First-principles data

Task: estimate the r2SCAN+D3(BJ) result for monoclinic BiNi2Hf2Sb in C2/m, #12.
Answer: nearest-neighbor distance averaged over Bi atoms 2.724 angstrom and nearest-neighbor distance averaged over Sb atoms 2.577 angstrom

Q: What does r²SCAN give for Bi3SbO2S4 in Cm?
A: The nearest-neighbor distance averaged over Bi atoms is 2.290 angstrom and the nearest-neighbor distance averaged over Sb atoms is 2.022 angstrom.